Calculated properties

A neutral H interstitial defect in Al2 Ga1 N4 Sc1 [Pm, no. 6] (biaxial strain: +3%, strain plane: (010) ({11-20} in the hexagonal basis), cell size: 32 atoms, reference: pure elements) was studied in DFT (PBEsol), where its ΔEf equals 1.59 eV.

A neutral Bi vacancy in ScBiAl2O6 [R3] (40-atom cell, from the pure elements) was studied in LAK (remark: doubtful: it includes the strain energy of another functional's geometry), where its ΔEf equals 5.29 eV.

A neutral Ni vacancy in Fe7Ni [Cmmm] (32-atom cell, Ni-rich) was studied in PET-OMat-S (machine-learned potential), where its ΔEf equals 1.95 eV.

A neutral missing Li atom (next to 4 Li, 3 Mg and 3 Si) in Ca1 Li4 Mg1 Si2 [R3m, no. 160] (32-atom supercell, elemental reference states) was studied in DFT (PBE) (remark: doubtful: it includes the strain energy of another functional's geometry), where its ΔEf equals 0.32 eV.

Within DFT (PBE), a neutral As antisite on the P site (site 1 of 5) in Al4 As3 Ga4 P5 [Cm, no. 8] (32-atom supercell, elemental reference states) (remark: doubtful: it includes the strain energy of another functional's geometry) is found to have a ΔEf of 0.28 eV.

A neutral Sb antisite on the As site in As1 Ga3 Sb2 [P3m1, no. 156] (24-atom supercell, elemental reference states) was studied in MACE-MPA-0 (machine-learned potential), where its ΔEf equals 0.26 eV.

A neutral missing Ru atom in O4 Ru1 Ti1 [P-421m, no. 113] (24-atom supercell, elemental reference states) was studied in DFT (PBE), where its ΔEf equals 3.97 eV.

Within r2SCAN meta-GGA, a neutral missing Sr atom in Nb1 O6 Sr2 Ti1 [P4/mmm, no. 123] (30-atom supercell, elemental reference states) (remark: doubtful: it includes the strain energy of another functional's geometry) is found to have a ΔEf of 3.44 eV.

A neutral Si interstitial in Ge3 Si2 Sn1 [I-4m2, no. 119] (54-atom supercell, elemental reference states) was studied in AM05 (remark: doubtful: it includes the strain energy of another functional's geometry), where its ΔEf equals 2.72 eV.

In experiments on Cu (fcc, Fm-3m), the vacancy formation energy is 1.31 eV (positron annihilation). A neutral lattice vacancy in Cu [I4/mmm, no. 139] ((001) biaxial strain ε = -0.8%, 27-atom cell, relative to the pure elements) was studied in EAM (force field), where its ΔEf equals 1.25 eV.

Within DFT (PBEsol), a neutral missing N atom (next to 2 Ge and 1 Si) in Ge5 N8 Si1 [I-4, no. 82] (28-atom supercell, elemental reference states) is found to have a ΔEf of 3.45 eV.

A neutral missing Se atom in Cd2 Mg1 S2 Se1 [Cm, no. 8] (-2.4% biaxial strain in the (11-20) plane of the ordered structure, 24-atom supercell, referenced to the pure elements) was studied in PET-OMat-S (machine-learned potential), where its ΔEf equals 2.20 eV.

Within optB88-vdW, a neutral Ge antisite on the C site in C1 Ge1 Si5 Sn1 [P1, no. 1] (32-atom supercell, elemental reference states) (remark: doubtful: it includes the strain energy of another functional's geometry) is found to have a ΔEf of -0.77 eV.

A neutral missing C atom (next to 2 Si) in C2 Ge3 Si4 Sn1 [Cm, no. 8] (30-atom supercell, elemental reference states) was studied in r2SCAN meta-GGA, where its ΔEf equals 1.26 eV.

A neutral H interstitial in ZrOSe [P4/nmm] (24-atom cell, from the pure elements) was studied in RPBE (remark: doubtful: it includes the strain energy of another functional's geometry), where its ΔEf equals 2.16 eV.

A neutral Y-on-Sc antisite in YSc2Ga2N5 [R-3m] (30-atom cell, from the pure elements) was studied in SevenNet-0 (machine-learned potential), where its ΔEf equals 0.80 eV.

A neutral O interstitial defect in FeB-type ZrSi (32-atom cell, Si-rich growth conditions) was studied in r2SCAN meta-GGA (remark: doubtful: it includes the strain energy of another functional's geometry), where its ΔEf equals -1.81 eV.

Within WC, a neutral Si vacancy (site 9 of 13) in GeSi13 [R3m] (42-atom cell, Si-rich) (remark: doubtful: it includes the strain energy of another functional's geometry) is found to have a ΔEf of 3.38 eV.

Within r2SCAN+rVV10, a neutral missing N atom (next to 2 Ti and 4 Zr) in N5 Ti3 Zr2 [C2/m, no. 12] (30-atom supercell, elemental reference states) (remark: doubtful: it includes the strain energy of another functional's geometry) is found to have a ΔEf of 3.62 eV.

Within DFT (PBE), a neutral Y antisite on the Sc site (site 1 of 2) in Al1 N4 Sc2 Y1 [P2/m, no. 10] (32-atom supercell, elemental reference states) (remark: doubtful: it includes the strain energy of another functional's geometry) is found to have a ΔEf of 1.60 eV.

A neutral Te interstitial in NiAs-type MgTe (48-atom cell, Mg-rich growth conditions) was studied in DFT (PBEsol), where its ΔEf equals 3.94 eV.

Within DFT (PBE), a neutral missing O atom (next to 2 Sn) in Ba2 Nb1 O6 Sn1 [P4/mmm, no. 123] (30-atom supercell, elemental reference states) is found to have a ΔEf of 2.84 eV.

Within SevenNet-0+D3(BJ) (machine-learned potential), a neutral O interstitial defect in Ga2 In1 N3 [P-3m1, no. 164] (24-atom supercell, elemental reference states) is found to have a ΔEf of 0.71 eV.

A neutral O interstitial defect in In4 Te3 [R-3m, no. 166] (28-atom cell, In-rich growth conditions) was studied in r2SCAN meta-GGA (remark: doubtful), where its ΔEf equals -2.11 eV.